Simulation summary

PET-OMat-S (machine-learned potential) predicts that a neutral vacant manganese site (Va_{Mn}) (next to 4 Cr and 4 V) in VCr2Mn3 in P4/mmm, #123 (24-atom cell, from the pure elements) has an energy of formation of 2.0 eV. PET-OMat-S (machine-learned potential) predicts that ilmenite-type sodium manganese trichloride (0001) (12.3 Å film) has a specific surface energy of 0.1 J/m2. r²SCAN predicts that the (11-20) surface of RaRhF6 in R-3m (7.6 Å film) has a magnetic moment per atom of 0.1 μB/atom. HSE gives a (110) film of HfPt2Au (about 12 Å thick) a work function Φ of 4.8 eV. r²SCAN predicts that a neutral vacant phosphorus site (Va_{P}) in Ba5Al5P in P-6m2, #187 (44-atom cell) has a density of states within about 0.4 eV of the Fermi energy of 0.432 states/eV per atom. GGA-PBEsol gives titanium replacing zirconium (Ti_{Zr}) (9-fold site) in Zr2Ni2Si3 in P2_1/m, #11 (1 in 8) an energy of substitution of 1.0 eV. r2SCAN+rVV10 predicts that gallium replacing tin (Ga_{Sn}) (site 2 of 2) in ordered Sn0.6Ge0.4Se2 in P-3m1, #164 (1 in 9) (remark: doubtful: it includes the strain energy of another functional's geometry) has an energy of substitution of 0.7 eV. TASK gives zirconium replacing niobium (Zr_{Nb}) in L12 NbRu3 (11.1% Zr) a density of states within about 0.4 eV of the Fermi energy of 1.018 states/eV per atom. LDA gives Y6SiS5 in C2/m, #12 a density of states within about 0.4 eV of the Fermi energy of 0.389 states/eV per atom. HISS gives TaCo4Ga3 (1 0 0) in I4/mmm, #139 (10.2 Å film) a calculated band gap of 0.0 eV. SevenNet-0 (machine-learned potential) gives Pb4Sb2O in I4mm, #107 (remark: doubtful: it relaxed to a cell whose proportions differ from the given one's by over 8%) an atomic volume of 29 A^3/atom. HSE predicts that YFe2GeP in I4mm has a calculated band gap of 0.0 eV.